Calculated properties

DFT (r2SCAN) run on Nb₂Rh₂Pd (space group C2/m, No. 12) finished: mean Bader basin volume (Nb) = 13.5 Å³, mean Bader basin volume (Rh) = 17.1 Å³, mean Bader basin volume (Pd) = 16.5 Å³
DFT (r2SCAN) run on K₃Ca₂HfO₆ (space group C2/m, No. 12) finished: sizes of spin moments (with spin-orbit coupling, O) = 0.16 μB, net spin moment (with spin-orbit coupling) = 0.99 μB per formula unit
DFT (r2SCAN) run on DyErAg2O4 (space group P-3m1) finished: electron mass (in the ab plane) = 0.87 m_e, electron mass (along c) = 0.37 m_e
DFT (r2SCAN) run on V₃Mo₃Al₂ (space group R32, No. 155) finished: states at the Fermi level = 0.66 per eV per atom
hybrid DFT (HSE06) run on K2CrF5 (space group C2/c) finished: sizes of the largest moments within atomic spheres (Cr) = 2.41 μB
DFT (r2SCAN) run on TiIrCuSn (space group F-43m, No. 216) finished: energy of formation = -0.44 eV/atom
hybrid DFT (HSE06) run on TmLuS₂Br₂ (space group Pmm2, No. 25) (remark: 4f levels left out) finished: calculated least direct gap = 3.80 eV
r2SCAN+rVV10 run on Ca₅GeSb₂ (space group Pnma, No. 62) finished: mean Bader basin volume (Ca) = 16.2 Å³, mean Bader basin volume (Ge) = 49.8 Å³, mean Bader basin volume (Sb) = 54.4 Å³
DFT (r2SCAN) run on Fe₃NiPt₆ (space group P2₁/m, No. 11) finished: site moments (Ni) = 0.96 μB
DFT (r2SCAN) run on K₂TeF₆ (space group P4₂/mnm, No. 136) finished: energy above hull = 76 meV/atom, cohesive energy = 3.61 eV/atom, density = 2.93 g/cm³, formation energy with spin-orbit coupling = -2.577 eV/atom
hybrid DFT (HSE06) run on NaTiSbO₅ (space group C2/c, No. 15) finished: calculated band gap = 4.52 eV
DFT (r2SCAN) run on YSc₅P₆ (space group C2/m, No. 12) finished: field gradient Vzz (Y) = 0.06 ×10²¹ V/m², field gradient's asymmetry (Y) = 0.63